crystal & case & method & remark & intrinsic forward barrier from the minimum immediately before the transition state [eV] & reverse barrier height measured from the first local minimum past the saddle point [eV] \\
\hline
cleavage of adsorbed CH$_2$NH$_2$ into adsorbed CHNH$_2$ and H on RhAl(110) & - & non-spin-polarized r2SCAN+rVV10//rev-vdW-DF2 & the same calculation in rev-vdW-DF2 missed its lab check; these minima needn't be the lowest & 0.568 & 0.426 \\
the reaction Hacac* → acac* + H* on Mo(321) & Hacac: acetylacetone (enol), acac: acetylacetonate & non-spin-polarized r2SCAN+rVV10//rev-vdW-DF2 in VASP & the same calculation in rev-vdW-DF2 missed its lab check; these minima needn't be the lowest & 0.553 & 1.669 \\
cleavage of adsorbed SiHF into adsorbed SiF and H on ZrSi$_2$(021) & - & non-spin-polarized r2SCAN+rVV10//rev-vdW-DF2 & the same calculation in rev-vdW-DF2 missed its lab check; these minima needn't be the lowest & 0.004 & 0.041 \\
reaction cyclo[CH(SiH2)CHCHCHCH]* → (Cp)* + SiH2* on NiSi2(111) & - & non-spin-polarized r2SCAN+rVV10//rev-vdW-DF2 in VASP & the same calculation in rev-vdW-DF2 missed its lab check; these minima needn't be the lowest & 0.520 & 0.844 \\
reaction SiHI* → SiI* + H* on tetragonal WSi2(112) & - & non-spin-polarized r2SCAN+rVV10//rev-vdW-DF2 & the same calculation in rev-vdW-DF2 missed its lab check; these minima needn't be the lowest & 0.064 & 0.115 \\
the reaction Ir(C2H4)* → Ir* + C2H4* on Ir(211) & - & non-spin-polarized r2SCAN+rVV10//rev-vdW-DF2 in VASP & the same calculation in rev-vdW-DF2 missed its lab check; these minima needn't be the lowest & 0.146 & 0.278 \\
elementary step CH$_2$NC* + O* → CHNC* + OH* on Ru(0001) & - & non-spin-polarized r2SCAN+rVV10//rev-vdW-DF2 in VASP & the same calculation in rev-vdW-DF2 missed its lab check; these minima needn't be the lowest & 1.153 & 1.110 \\
the reaction HCO* → CO* + H* on CoAl(110) & - & non-spin-polarized r2SCAN+rVV10//rev-vdW-DF2 in VASP & the same calculation in rev-vdW-DF2 missed its lab check; these minima needn't be the lowest & 0.780 & 1.631 \\